Calculated properties

Within r²SCAN, tetragonal ordered Mg0.5Cd0.5S (P4/mmm) (remark: doubtful: it includes the strain energy of another functional's geometry) is found to have a formation enthalpy of -1.17 eV atom⁻¹.